Simulation summary

Compound & Symmetry & Case & Theory & Remark & Work function [eV] \\
\hline
TaNi4Al5 & P4/mmm & (110) surface, 8.0 Å film & DFT-HSE06 & - & 4.6 \\
TaMoN$_2$ & P$\bar{3}$m1, trigonal & (10$\bar{1}$0) face, 12.4 Å film & DFT-PBEsol & - & 4.3 \\
MgSe$_2$ & C2/m, monoclinic & (100) face, 9.2 Å film & DFT (LDA) & doubtful & 5.5 \\
TiNb$_2$V & F$\bar{4}$3m, cubic & (110) face, 9.0 Å film & BEEF-vdW & doubtful & 4.5 \\
Pd$_6$Sb$_2$P & P$\bar{6}$2m, hexagonal & (10$\bar{1}$0) face, 12.0 Å film & optB88-vdW & - & 4.8 \\
Sc$_5$MnCu$_4$ & P4/mmm, tetragonal & (110) face, 9.0 Å film & EV93 & - & 3.2 \\
NbCrS$_5$ & P2$_1$/m, monoclinic & 2D form, 2 layers & HISS & doubtful: the differences between the cells may be largely numerical noise or rounding & 5.6 \\
Ag2RhCl6 & R-3 & sheet, 1 layer & BEEF-vdW & - & 7.1 \\